First-principles data

rearranged amorphous InGaZnO$_4$ with OH, then modified by adding 1.7 HCl per nm², recoil ejection of GaCl from the surface, E$_{recoil}$ = 9.045 eV applied to GaCl as a whole along the outward surface normal, 3 Ga-O surface bonds, Ga 1.71 Å below the topmost atom, 1.16 nm² cell, 0 K, single trajectory, desorbing fragment = kicked atoms and any ligands dragged along, minus those lost by r2SCAN molecular dynamics (remark: may be off, as the trajectory didn't conserve energy well; a learned potential made the glass) → sum of the atomic-sphere magnetic moments of the departing fragment at 181.3 fs 0.00 μ_B, sum of the atomic-sphere magnetic moments of the departing fragment at 238.68 fs 0.00 μ_B, sum of the atomic-sphere magnetic moments of the departing fragment at 339.18 fs 0.00 μ_B, sum of the atomic-sphere magnetic moments of the departing fragment at 442.68 fs 0.00 μ_B
wurtzite GaN (space group P63mc), interstitial Ru, charge +1, spin 1/2, about Cs symmetry, nucleus: Ga with 4 N at 1.84 to 2.14 Å and 1 Ru at 2.28 Å, 2.28 Å from the atom with the most spin, mean of 2 alike by hybrid DFT (HSE06) (remark: this charge is never the stable one) → e²qQ/h for ⁶⁹Ga -68.8 MHz, EFG asymmetry parameter η 0.36, spin-up minus spin-down electron count in the atom's Voronoi cell 0.001 electrons, s-orbital spin population in the atom's PAW sphere -0.001 electrons, integrated p spin density inside the atomic PAW sphere -0.002 electrons, d-orbital spin population in the atom's PAW sphere 0.001 electrons
wurtzite AlN, Hf$_{\mathrm{Al}}$–V$_{\mathrm{Al}}$ center, charge -1, spin 1/2, about C1 symmetry, nucleus: Al with 4 N at 1.88 to 1.90 Å, 4.6 Å from the atom with the most spin by r2SCAN on HSE06 geometries (remark: the isotropic part lacks core polarization) → isotropic hyperfine parameter a for ²⁷Al 6.30 MHz, ²⁷Al dipolar hyperfine coupling b (A$_∥$ = a$_{iso}$ + 2b) 1.17 MHz
Ru(0001) (clean), band of the wag of CH2 bonded to three Ru (one mode per cell) at the reacting site after the step Me* → CH2* + H* (earlier: Me is adsorbed alone), supercell cross-section 1.0 nm² by r2SCAN+rVV10 (remark: not checked against measurements; the product may have lower forms) → infrared band strength per cell for out-of-plane polarisation 0.1 km/mol
amorphous In-Ga-Zn oxide (In:Ga:Zn = 3:1:1), Zn atom (with a share of the trapped electrons; neighbours O at 1.91, 1.97 and 2.05 Å; nearest metal In at 2.52 Å; 4.36 Å from the defect) at interstitial H (charge -1; as a hydroxyl; nearest metals In at 2.4 Å, In at 2.7 Å, In at 2.7 Å, In at 3.0 Å and Ga at 3.2 Å) by LAK on r2SCAN geometries (remark: such values missed their lab check; a learned potential made the glass; the structure isn't a minimum in HSE06; it may ionize in a larger cell; metals trap two of the electrons, and in HSE06 such forms are almost never as stable as charge +1) → nuclear quadrupole coupling constant C_Q of ⁶⁷Zn -17.2 MHz, EFG asymmetry parameter η 0.54
4H-SiC, Cl$_{\mathrm{C}}$–P$_{\mathrm{Si}}$ center, 4H polytype, charge +2, Cs symmetry, local vibrational mode: the highest of 3, mostly of atoms other than the defect's P, in a phonon gap by PBEsol at r2SCAN's lattice (remark: its lab check passed, but had no case like this) → harmonic frequency ω 692 cm⁻¹
cyclo[CH(SiH$_3$)CHCHCHCH]* → cyclo[CH(SiH$_2$)CHCHCHCH]* + H* on Si/Ti-terminated Ti$_5$Si$_3$(0001) by rev-vdW-DF2 (remark: not checked against measurements; the program warned about an electronic state) → ΔE$_r$ (each adsorbed species calculated separately) -1.32 eV
bare Cu(100), Si atom (in Cl2HSi; bonded to H and 2 Cl, and to 4 Cu of the surface) of reacted SiHCl3 (split into Cl2HSi (on Cu) and Cl (on Cu)), coverage 0.99 per nm² by RPBE ΔSCF on r2SCAN+rVV10 geometries (remark: its lab check passed, but had no case like this; other products may be lower) → Si 2p3/2 core-level binding energy (CLBE, Fermi-level reference, aligned to one measured peak) 100.97 eV
amorphous In-Ga-Zn-O (In:Ga:Zn = 4:1:1), In atom (bonded to 5 O; to 6 O without the defect; 3.63 Å from the defect) at an O vacancy holding one H (charge +1; as H on metal; the missing O was bonded to 3 In; nearest metals In at 2.1 Å, In at 2.2 Å, In at 2.2 Å, In at 3.0 Å and In at 3.5 Å) by HSE06 on r2SCAN geometries (remark: such values missed their lab check, which had only other elements; a learned potential made the glass; the sign means little, as η is near 1) → ¹¹⁵In NMR quadrupolar coupling parameter C_Q -234 MHz
Mg-doped rutile TiO$_2$ with 1 Mg replacing Ti and 1 O vacancy per 8 formula units, most energetically favorable configuration examined, (110) film epitaxially constrained to the IrO$_2$ lattice, symmetry P1 by DFT-LDA (remark: not checked against measurements; for one orientation of the dopants; the film keeps a shear from its dopants' order) → in-plane film strain due to the basal lattice mismatch (positive if tensile) -2.74 %, in-plane strain ε$_c$ imposed through lattice constant c (tensile > 0) 6.35 %
gaseous MgCp2 by ωB97X-D3(BJ) → dipole moment μ 0.00 D
O vacancy with added F near the amorphous HfO$_2$/amorphous Al$_2$O$_3$ interface, 1.9 angstroms inside the Al$_2$O$_3$ (amorphous) from interface 1 by DFT (r2SCAN) (remark: one site in one model; a lower structure may be missing; not checked against measurements) → passivation reaction energy referenced to F$_2$ molecules, with the Fermi level at mid-gap of amorphous HfO$_2$ (negative = exothermic) -5.32 eV, energy change on passivation from HF, evolving 1/2 H$_2$, with the Fermi level at midgap of amorphous HfO$_2$ (exothermic < 0) -2.51 eV